First-principles data

Compound; Symmetry; Theory; Surface formation energy calculated within the random-phase approximation (RPA) [J/m^2]
RbNaNi2Rh2AlSi3; P4mm; RPA on RPBE's orbitals, for r2SCAN+rVV10's lowest face; 0.16